DFT results

Po in R-3m
functional: hybrid DFT (HSE06)
electronic density of states near the Fermi level (within about 0.2 eV): 0.440 states/eV per atom
avg. Fermi velocity v_F: 20.33 10⁵ m/s

Ga2 La1 Pt1, film, in (001) orientation,, ~9 Å thick, indexed on the ordered crystal's axes
functional: DFT-PBEsol
electronic density of states near the Fermi level (within about 0.2 eV): 0.987 states/eV per atom

Co5 Ga1 Mn6(010) surface in Cmmm, film 18.1 angstroms in thickness
functional: hybrid DFT (HSE06)
electronic density of states near the Fermi level (within about 0.2 eV): 0.281 states/eV per atom
degree of spin polarisation around E_F: -22.17 %
max. atomic spin moment m_s: 4.081 Bohr magnetons

Ca2 Sr1 Zn2, film, in (100) orientation,, ~9 Å thick, indexed on the ordered crystal's axes
functional: optB88-vdW
electronic density of states near the Fermi level (within about 0.2 eV): 0.985 states/eV per atom

Al1 Ru1 Zr1(100) surface in Cmcm, film 8.2 angstroms in thickness
functional: optPBE-vdW
electronic density of states near the Fermi level (within about 0.2 eV): 0.625 states/eV per atom

Ga1 Se2 Y3(010) surface in Immm, film 8.6 angstroms in thickness
functional: HSEsol
electronic density of states near the Fermi level (within about 0.2 eV): 0.273 states/eV per atom

Al2 In1 Ni3(110) surface in P4/mmm, film 4.1 angstroms in thickness
functional: GAM
electronic density of states near the Fermi level (within about 0.2 eV): 0.775 states/eV per atom

Fe1 O1 Pd1 Te1(101) surface in P4/nmm, film 3.5 angstroms in thickness
functional: hybrid DFT (HSE06)
remark: doubtful: the cells may differ in a second way, such as a distortion that only some of them made, so their differences needn't come from the stated change
electronic density of states near the Fermi level (within about 0.2 eV): 0.347 states/eV per atom
degree of spin polarisation around E_F: 15.11 %
max. atomic spin moment m_s: 3.206 Bohr magnetons